When the reaction Al(Me-amd)I2* → AlI2* + Me-amd* on Al/Cu-terminated η2-CuAl(001) (axes b < c < a) (Me-amd: N,N'-dimethylacetamidinate) is calculated with rev-vdW-DF2, the Al-N distance in the transition state (breaking bond) is 2.52 Å, the magnitude of the transition state's imaginary frequency (rigid slab) is 73 cm-1, the net Bader charge on the adsorbate in the transition state is -0.80 e and the zero-point correction to the forward barrier is 0.01 eV.